Simulation summary

- NbIr3 (Pm-3m): LDA D(E) averaged from about 0.4 eV below to about 0.4 eV above E_F 0.439 states/eV per atom
- Ca4H3F5 (P-43m): HSE06 enthalpy of formation -2.77 eV atom⁻¹